Computed values

MgZnO<sub>2</sub> in space group Pmc2₁ with 1.56% F substitution on the O sublattice, 6.6×10²⁰ cm⁻³, ordered alloy, periodic array of neutral dopants, site beside 2 Mg and 2 Zn, at the undoped r2SCAN lattice, site symmetry m, no spin-orbit coupling | LAK on r2SCAN geometries (remark: the same calculation in HSE06 missed its lab check; another form is close in energy, and other methods may prefer it) | computed ΔE<sub>g</sub> on doping (host-like band edges): -0.060 eV
InGaZnO<sub>4</sub> in a low-density amorphous state at 5.53 g/cm³, H atom (neighbours In at 1.82 Å (which has 3 O); nearest O at 2.70 and 2.77 Å) at an O vacancy with one H 2.5 Å away (charge -1; as H on metal; the missing O was bonded to 4 In; the metals nearest to the vacant site are In at 1.9 Å, In at 2.0 Å, In at 2.5 Å, In at 2.7 Å and Ga at 3.6 Å) | r2SCAN (remark: such values missed their lab check, which had only other elements; a learned potential made the glass; metals trap two of the electrons, and in HSE06 such forms are almost never as stable as charge +1; includes a lasting rearrangement of the glass) | ²H quadrupole coupling constant C_Q: 0.045 MHz | quadrupolar asymmetry parameter η<sub>Q</sub>: 0.07
diamond cubic Si in Fd-3m, Cd on Si's site, net spin 2 μB at charge 0 and 1 μB at charge -1 | DD-r2SCAN (remark: the spin is unsure; such values missed their lab check) | vertical PL energy, conduction band electron captured by the defect at q = 0: 0.55 eV | vertical optical ionization energy, electron to the conduction band, initial charge state -1: 0.77 eV | vertical PL energy, valence band hole captured by the defect at q = -1: 0.37 eV | vertical photoionization energy for hole emission from charge state 0: 0.60 eV
surface reaction MoO<sub>2</sub>Br<sub>2</sub>_ads → MoO<sub>2</sub>Br_ads + Br_ads on Mo(110) with 14.3 × 10¹⁴ cm⁻² of preadsorbed Zn, 1.12 nm² cell | optB88-vdW//rev-vdW-DF2 (remark: the same calculation in rev-vdW-DF2 missed its lab check on clean surfaces' barriers) | activation energy from the adsorbed reactant: 0.03 eV | apparent activation barrier, referenced to the gas-phase reactant: -1.42 eV | transition-state energy relative to that on the clean surface, both referenced to the gas phase: 3.70 eV
amorphous In-Zn oxide (In:Zn = 1:2), Zn atom (bonded to 5 O; to 4 O without the defect; 2.56 Å from the defect) at an O vacancy holding one H (charge +1; as H on metal; the missing O was bonded to 2 In and 2 Zn; nearest metals Zn at 1.9 Å, In at 2.3 Å, Zn at 2.6 Å, In at 2.7 Å and Zn at 3.1 Å) | HSE06 on r2SCAN geometries (remark: such values missed their lab check; a learned potential made the glass) | ⁶⁷Zn C_Q: -25.5 MHz
wurtzite aluminum nitride, Li atom occupying an Al lattice site adjacent to a Zn atom occupying an Al lattice site, in its lowest form at each charge | r2SCAN (remark: the spin is unsure; not checked against measurements) | lowest principal value of the force dipole tensor at defect charge q = 0 (positive when it dilates the crystal): 6.4 eV | middle principal value of the elastic dipole tensor P<sub>ij</sub> at q = 0 (positive = expands the crystal): 11.1 eV | maximum eigenvalue of the elastic dipole tensor P<sub>ij</sub> for q = 0 (positive = expansive): 11.7 eV
bare HfO<sub>2</sub>(-111) (monoclinic), reaction AlCl3 → AlCl2* + Cl* (dissociative adsorption), 1.31 nm² cell | r2SCAN+rVV10 (remark: the saddle covers only a later part of the step) | change in the slab's outward dipole per supercell on going from the initial surface to the saddle point: -0.70 e Å
N on Si's site near the interface of SiO2 on Si0.75Ge0.25(001) strained to Si, 8.1 Å into the Si0.75Ge0.25 from interface 1 | HSE06 (remark: one site in one model; this method missed its lab check) | defect transition level (+1/0) above E<sub>V</sub> of Si<sub>0.75</sub>Ge<sub>0.25</sub>: 0.14 eV | defect transition level (0/-1) above E<sub>V</sub> of Si<sub>0.75</sub>Ge<sub>0.25</sub>: 0.52 eV
O interstitial near the SiO<sub>2</sub>–Si(111) interface, 2.9 Å into the amorphous SiO2 from interface 1, bonded to 1 O + 1 Si at charge 0, bonded to 2 Si at charge -2, Fermi level at the VBM of Si, against O2 molecules | HISS (remark: one site in one model; not checked against measurements) | formation energy (q = 0): 1.55 eV | formation energy (q = -1): 2.27 eV
reaction (CH3)2NNH2* → N(CH3)2* + NH2* on Ir(111) precovered with 1.9 (EtCp) per nm², 1.61 nm² of surface per periodic cell | harmonic transition-state theory on r2SCAN+rVV10//rev-vdW-DF2 (remark: the same calculation in rev-vdW-DF2 missed its lab check on clean surfaces' barriers; may be too fast, as any rise to the separated fragments isn't counted) | log10 of the rate constant of the forward reaction in s⁻¹ at 200 °C: 10.5 | log10 of the rate constant of the forward reaction in s⁻¹ at 300 °C: 10.8 | log10 of the rate constant of the forward reaction in s⁻¹ at 400 °C: 11.0
•N≡Si2Ga dangling bond with the N replaced by O, near the interface of Si<sub>3</sub>N<sub>4</sub> on polar-face Al<sub>0.25</sub>Ga<sub>0.75</sub>N, 1.3 Å into the amorphous Si3N4 from interface 1, the metal face, (0001), of Al0.25Ga0.75N against Si3N4 | HSE06 (remark: one site in one model; not checked against measurements) | passivation ΔE referenced to molecular O<sub>2</sub> and N<sub>2</sub>, midgap Fermi level of Al<sub>0.25</sub>Ga<sub>0.75</sub>N, negative if exothermic: -3.32 eV
Be/Ti co-doped rocksalt GaN with 4.17% Be and 4.17% Ti on the cation sites, stress-free, one quasi-random Ga44Be2Ti2N48 cell | r2SCAN+rVV10 | average QTAIM atomic charge of Ga: 1.76 e | average QTAIM atomic charge of Ti: 2.11 e | average QTAIM atomic charge of Be: 1.73 e | average QTAIM atomic charge of N: -1.77 e